Simulation summary

DFT-LDA run on gallium monoxide (GaO), (110) film, around 9 angstroms thick, outermost gallium swapped out for indium (remark: doubtful: a missing or small moment may come from starting with too little spin, or none) finished: near-Fermi-level density of states (DOS, window half-width ≈ 0.2 eV) = 0.348 states/eV per atom
rev-vdW-DF2 run on CrSb3S8 (space group R-3m), sheet, 2 layers thick finished: near-Fermi-level density of states (DOS, window half-width ≈ 0.2 eV) = 0.299 states/eV per atom, degree of spin polarisation around E_F = -4.70 %, maximum atom-resolved spin moment = 2.197 Bohr magnetons
r2SCAN meta-GGA run on Co2Pt (space group I4/mmm) finished: near-Fermi-level density of states (DOS, window half-width ≈ 0.2 eV) = 0.799 states/eV per atom, mean Fermi velocity ⟨v_F⟩ = 4.264 10⁵ m/s, degree of spin polarisation around E_F = -64.06 %, maximum atom-resolved spin moment = 2.042 Bohr magnetons
r2SCAN meta-GGA run on RhPt2 (space group I41/amd), (101) surface, 7.6 Å film finished: near-Fermi-level density of states (DOS, window half-width ≈ 0.2 eV) = 1.661 states/eV per atom
r²SCAN+SOC run on TaPd (space group P4/mmm) finished: near-Fermi-level density of states (DOS, window half-width ≈ 0.2 eV) = 0.744 states/eV per atom, mean Fermi velocity ⟨v_F⟩ = 5.352 10⁵ m/s
OFR2 run on PdZn3 (111) surface (space group Pm-3m), d_slab = 4.4 Å (remark: doubtful) finished: near-Fermi-level density of states (DOS, window half-width ≈ 0.2 eV) = 0.449 states/eV per atom
TM run on VIr2Al8 (001) surface (space group Immm), d_slab = 11.1 Å finished: near-Fermi-level density of states (DOS, window half-width ≈ 0.2 eV) = 0.458 states/eV per atom
HSE06 hybrid DFT run on WCo5Al4 (space group P4/mmm) finished: near-Fermi-level density of states (DOS, window half-width ≈ 0.2 eV) = 0.160 states/eV per atom